Computed values

PBEsol run on NbW2Mo2 (Fmm2), +1.5% biaxial strain parallel to (001) finished: longest W–X distance (X = first-shell neighbor) = 3.212 Å, perpendicular strain ε⊥ along the (001) normal = -1.354 %